## SrAu₂Sn₂ (#11), (100)-oriented surface, t_film = 9.5 Å
DFT-PBEsol results
surface formation energy: 0.71 J/m^2

## TiNbCo6 (Fm-3m), Hf substituting for Ti, 1 in 4
DFT (r2SCAN) results
remark: doubtful
energy of substitution: 0.25 eV

## Au4AgCu2Sn5 (P3m1)
mBEEF results
N(E) within ~0.4 eV of E_F: 0.368 states/eV per atom

## ordered Cd₀.₈Zn₀.₂S₀.₆Se₀.₄ (#8), (010)-oriented surface, t_film = 6.2 Å
hybrid DFT (HSE06) results
VBM depth below vacuum: 6.35 eV

## TaAsO5 (P4/n), (100) surface, 10.0 Å film
SevenNet-l3i5+D3(BJ) (machine-learned potential) results
surface formation energy: 1.32 J/m^2

## Cd₃Se₂Te (#44), S-on-Se substitution (S_Se), 1/10 substitution
DFT (LDA) results
remark: doubtful: it includes the strain energy of another functional's geometry
energy of substitution: -0.23 eV

## MnFe2Co2 (P-1)
DFT (r2SCAN) results
net magnetic moment μ: 2.43 μB/atom

## Sc₃Ru₂Ir (#164), (10-10)-oriented surface, t_film = 3.9 Å
DFT-PBEsol results
E_vac − E_F: 2.70 eV

## LiBa₂CuP₂ (#187), (11-20)-oriented surface, t_film = 10.7 Å
DFT (LDA) results
E_vac − E_CBM: 2.72 eV

## rock-salt YN, Re-on-Y substitution (Re_Y), 1/16 substitution
DFT (r2SCAN) results
cell parameter a: 4.846 angstrom
average distance from the dopant site to its 6 nearest neighbors: 2.302 angstrom
volumetric strain based on volume per atom: -3.017 %

## In2Ga3P3S3 (Pm), neutral Ga vacancy (next to 4 P), 33-atom cell, from the pure elements
r2SCAN+D4 results
remark: doubtful: it includes the strain energy of another functional's geometry
formation enthalpy: 5.01 eV

## Ti₂GaC MAX phase (#194), (11-20)-oriented surface, t_film = 4.6 Å
DFT (r2SCAN) results
N(E) within ~0.2 eV of E_F: 0.676 states/eV per atom